amorphous SiO₂ with 4.1 OH/nm², reaction O-H* + InCp → O-In* + CpH (InCp = (cyclopentadienyl)indium) at a full inhibitor layer of (dimethylamino)trimethylsilane (bound by SiMe3(NMe2) + H* → SiC3H9* + C2H7N; 2.8 per nm²), surface cell area 1.45 nm² by r2SCAN+rVV10 (remark: not checked against measurements; one patch of a glass that a learned potential made; the slab has a lower form) -> energy of the transition state with respect to the separated reactants 1.10 eV, E_a from the adsorbed state 1.54 eV, inhibitor-induced shift in transition-state energy (inhibited minus uninhibited surface, each at its best site) 1.11 eV, energy of the adsorbed products relative to the separated reactants -0.08 eV, E(separated products) − E(separated reactants) 0.21 eV